First-principles data

## Zr4NbC3N2 in R-3m, rhombohedral
SG4 results
formation enthalpy: -1.3 eV atom⁻¹

## Na2MgZrSeS3 in Pm
DFT-HSE06 results
cell parameter a: 6.558 angstrom
lattice constant b: 3.811 angstrom
c: 7.023 angstrom
density: 3.352 g/cm3
mean nearest-neighbour (NN) spacing: 2.650 angstrom

## ordered Zn0.2Hg0.8Se0.4Te0.6 in C2/m, monoclinic, on the lattice of CdHg4Se2Te3
PBEsol+D3(BJ) results
mean density of states in a window of roughly ±0.2 eV centred on E_F: 0.480 states/eV per atom

## Cd3Be2Te5 in Imm2
PET-OMat-S (machine-learned potential) results
volume per atom: 30 Å³ per atom

## YAlI in P-3m1
r2SCAN+D3(BJ) results
density: 4.507 g/cm3
mean nearest-neighbour (NN) spacing: 2.897 angstrom
cell parameter a: 4.250 angstrom
c: 11.44 angstrom
average distance from the Al site to its 3 nearest neighbors: 2.489 angstrom

## In2Ga2N3As in Pm, monoclinic
r2SCAN+D3(BJ) results
formation enthalpy: -0.1 eV atom⁻¹

## MoWPt4 in C2/m, +1.6% biaxial strain in the (100) plane, other dimensions held
MGGAC results
mean density of states in a window of roughly ±0.2 eV centred on E_F: 0.573 states/eV per atom

## scandium palladium arsenide (ScPdAs2) in P4/nmm, tetragonal
PET-OMat-S (machine-learned potential) results
volume per atom: 18 Å³ per atom